A 2D slab of WSeTe (in-plane strain: +1.2%, biaxial) was studied in HSE06@PBE, where its calculated bandgap energy equals 1.63 eV.
Within DFT (PBEsol), ZrTiS4 [#119] (+2% biaxial strain parallel to (110)) is found to have an a of 4.942 Å, a lattice constant c of 10.61 Å, a theoretical density of 3.429 g/cm^3, a mean NN distance of 2.430 Å, a shortest Zr–X distance (X in the first shell) of 2.486 Å and a longest Zr bond length in the first coordination shell of 2.529 Å.
MgCuPI [#123] was studied in DFT (PBE), where its volume per atom equals 21.0 A^3/atom.
K2Li8NbSbO10 [#1] was studied in HSE06 hybrid DFT, where its calculated minimum direct band gap equals 5.383 eV.
Within DFT (PBEsol), NaLaTi2O6 [#121] (+1.2% biaxial strain parallel to (001)) is found to have an a of 5.470 Å, a lattice constant c of 7.734 Å, a theoretical density of 5.075 g/cm^3, a mean NN distance of 2.060 Å, a shortest La–X distance (X in the first shell) of 2.473 Å and a longest La bond length in the first coordination shell of 2.735 Å.
Hf2ZrSiO8 [#119] was studied in DFT (PBE), where its electron effective mass m* equals 0.59 m₀.
PbSnOF2 [Pmmn] was studied in DFT (PBEsol), where its formation energy per atom equals -1.89 eV per atom.
Cd3S2Te [I4/mmm] was studied in DFT-LDA, where its calculated bandgap energy equals 0.00 eV.